Simulation summary

* orthorhombic V2Ru5Ir intermetallic in Amm2, no. 38: DFT-HSE06 formation energy per atom -0.23 eV per atom
* tetragonal Zn2OS in I-42d, no. 122: MACE-MPA-0 (machine-learned potential) formation energy per atom -1.13 eV per atom
* rhombohedral sodium aluminum tin oxide (NaAlSn2O6) in R3, no. 146: DFT-PBEsol formation energy per atom -2.04 eV per atom
* NaSr2SbO in P4/mmm: DFT-PBEsol formation energy per atom -1.62 eV per atom
* La3Ni2O6 in I4/mmm: r2SCAN-L (remark: doubtful: it includes the strain energy of another functional's geometry) formation energy per atom -2.73 eV per atom
* tetragonal MnIr8 intermetallic in I4/mmm, no. 139: MACE-MPA-0 (machine-learned potential) formation energy per atom -0.06 eV per atom
* tetragonal magnesium platinum arsenide (MgPt5As) in P4/mmm, no. 123: r2SCAN+D3(BJ) formation energy per atom -0.54 eV per atom
* monoclinic MgCu2SiSSe3 in Cm, no. 8: DFT-PBEsol formation energy per atom -0.57 eV per atom
* rhombohedral InGa5BSb7 in R3m, no. 160: r2SCAN+rVV10+SOC formation energy per atom -0.03 eV per atom
* cubic TiFe4Au intermetallic in F-43m, no. 216: TM (remark: doubtful: it includes the strain energy of another functional's geometry) formation energy per atom -0.10 eV per atom
* Co2AlSi3 in Pn-3m: DFT-PBEsol formation energy per atom -0.53 eV per atom
* Ti2RhPtGe2 in P-6m2: OFR2 formation energy per atom -0.73 eV per atom
* BaPt2Zn2 in I4/mmm: SevenNet-0 (machine-learned potential) formation energy per atom -0.68 eV per atom
* tetragonal Au3Pd2 intermetallic in I4/mmm, no. 139: DFT (LDA) (remark: doubtful: it includes the strain energy of another functional's geometry) formation energy per atom -0.06 eV per atom
* PtNi2Si2 in P4/mbm: WC (remark: doubtful: it includes the strain energy of another functional's geometry) formation energy per atom -0.55 eV per atom
* rhombohedral Bi2As2STe5 in R3m, no. 160: DFT-HSE06 (remark: doubtful: it includes the strain energy of another functional's geometry) formation energy per atom -0.09 eV per atom
* Cr3Si-type V3Ge: DFT-PBEsol formation energy per atom -0.39 eV per atom [experimental value: formation enthalpy = -141.2 kJ/mol (cubic, 298 K)]
* CaLa in P4/nmm: revTPSS formation energy per atom 0.03 eV per atom
* hexagonal lithium beryllium arsenide (LiBeAs) in P6_3mc, no. 186: PET-OMAD-S (machine-learned potential) formation energy per atom -0.47 eV per atom
* orthorhombic LiNCO in Cmcm, no. 63: RPA@r2SCAN formation energy per atom -0.27 eV per atom
* monoclinic Ag2CdGeSe3Te in Cm, no. 8: vdW-DF2 formation energy per atom -0.27 eV per atom
* triclinic In2SnGeAs2 in P1, no. 1: MACE-MPA-0 (machine-learned potential) formation energy per atom 0.05 eV per atom
* tetragonal lithium magnesium tin selenide (Li2MgSnSe4) in I-4, no. 82: DFT-r2SCAN formation energy per atom -1.10 eV per atom
* monoclinic AlB3N3Sb in Cm, no. 8: AM05 (remark: doubtful: it includes the strain energy of another functional's geometry) formation energy per atom -0.36 eV per atom